DFT results

According to DFT-r2SCAN, monoclinic Ti5Se8 (C2/m) has an elastic constant C11 of 105 GPa, an elastic constant C12 of 35.8 GPa, an elastic constant C13 of 33.7 GPa, an elastic constant C22 of 116 GPa, an elastic constant C23 of 26.9 GPa and an elastic constant C33 of 127 GPa. According to r2SCAN+rVV10, Ag4TeCl2 (Cc) has an average QTAIM charge of Ag of 0.34 e, an average QTAIM charge of Te of -0.16 e and an average QTAIM charge of Cl of -0.60 e.